With RPBE, we obtain for a cluster of 4 Mg atoms on the clean Ti termination of TiN(111) (unreacted on the surface) (remark: the same calculation in r2SCAN+rVV10 missed its lab check; the slab's magnetism may be an artefact) an energy of the heaped or upright form less the flat-lying form of 1.19 eV.
With PBEsol on r2SCAN+rVV10 geometries, we obtain for an unsupported (100) nanosheet of 6 cation layers taken from cubic rock-salt GaN (Fm-3m) (clean slab) (remark: not checked against measurements) a surface energy (mean of both faces) of 1.0 J/m2, an energy relative to the bulk wurtzite (P63mc) phase of 1066.9 meV per cation, an energy of the crystal that it was cut from relative to the bulk wurtzite (P63mc) phase of 873.2 meV per cation and a magnitude of the difference between its faces' vacuum levels of 0.00 eV.